Formula & System & Method & Remark & Result \\
\hline
aqueous Br⁻ & singlet & ωB97M-V/SMD//B3LYP-D4 with 12 explicit outer waters & - & mean total intrinsic atomic orbital (IAO) charge of the outer-shell waters -0.25 e \\
interstitial carbon at the coincidence boundary between RuAl(110) and the Si-terminated (111) surface of 3C-SiC & solute coverage 1 atom per 1.64 nm², 13:20 coincidence cell, 16.1° rotation, SiC strained 0.8% and -1.3% & RPBE & the same calculation in r2SCAN missed its lab check; an idealized interface, with no sites tried inside the SiC & change in Griffith work of interfacial separation per solute atom (Rice-Wang, negative if embrittling), solute on the RuAl fracture surface -0.96 eV \\
amorphous InGaZnO4 of low density (5.24 g/cm³) & Zn atom (bonded to 4 O; 2.65 Å from the defect) at interstitial H (charge -1; as a hydroxyl; nearest metals Ga at 2.4 Å, Zn at 2.5 Å, Ga at 2.6 Å, Zn at 2.6 Å and Zn at 3.0 Å) & r²SCAN & such values missed their lab check; a learned potential made the glass; metals trap two of the electrons, and in HSE06 such forms are almost never as stable as charge +1; includes a lasting rearrangement of the glass & C_Q (e²qQ/h) of ⁶⁷Zn -23.8 MHz; quadrupole asymmetry parameter η 0.53 \\
MoOCl$_2$_ads → MoCl$_2$_ads + O_ads on silicon-terminated Mo$_5$Si$_3$(110) & - & r2SCAN+rVV10//rev-vdW-DF2 & the same calculation in rev-vdW-DF2 missed its lab check & E$_a$ from the adsorbed reactant 0.83 eV \\